First-principles data

HSE gives Zr2NbMoN4 (space group #25) a density of states within about 0.2 eV of the Fermi level of 0.350 states/eV per atom.
r²SCAN gives Ta2WMo (space group P4/mmm) a lattice constant a of 3.219 Å, a lattice constant c of 6.446 Å, a density of 15.95 g/cm³, a mean distance to the nearest neighbour of 2.787 Å and a mean distance from Ta to its 8 nearest neighbours of 2.789 Å.
B1WC predicts that arsenic selenide (space group #164) (+2.4% (0001) biaxial strain) has a calculated smallest direct gap of 1.038 eV. Experiment gives unstrained As2Se3 (phase not stated) a smallest direct gap of 2.2 eV (single crystal, optical absorption and photoconduction).
r²SCAN predicts that Lu2InS (space group #166) has a resistivity from phonons at 300 K (in the basal plane) of 31.97 μΩ cm, a resistivity from phonons at 300 K (along c) of 38.84 μΩ cm, an electron-phonon coupling constant λ of 0.452 and an electrons' mean free path at 300 K of 5.566 nm.